Q: What does DFT-LDA give for SiC (P6$_{3}$/mmc) (remark: doubtful: it includes the strain energy of another functional's geometry)?
A: The energy relative to the R-3m structure is 81.14 meV/atom.

Task: estimate the PBE+D2 result for CdCl2 (Fm-3m) (remark: doubtful: it includes the strain energy of another functional's geometry).
Answer: energy relative to the R-3m structure 238.0 meV/atom

Q: What does rev-vdW-DF2 give for Sb (P6$_{3}$/mmc) (remark: doubtful: it includes the strain energy of another functional's geometry)?
A: The energy relative to the R-3m structure is 158.7 meV/atom.

Task: estimate the MACE-MPA-0 (machine-learned potential) result for HfZrO$_{4}$ (I4$_{1}$/a).
Answer: energy relative to the R-3m structure -32.14 meV/atom

Task: estimate the GGA-PBEsol result for Mg$_{3}$ZnO$_{4}$ (Pm$\bar{3}$m).
Answer: energy relative to the R-3m structure -4.60 meV/atom

Task: estimate the GGA-PBEsol result for AgBiS$_{2}$ (P4/mmm).
Answer: energy relative to the R-3m structure 98.08 meV/atom

Q: What does PET-OMAD-S (machine-learned potential) give for TiTaN$_{2}$ (I4$_{1}$/amd)?
A: The energy relative to the R-3m structure is -3.92 meV/atom.

Task: estimate the DFT-LDA result for CaC$_{2}$-III (remark: doubtful: it includes the strain energy of another functional's geometry).
Answer: energy relative to the R-3m structure -52.83 meV/atom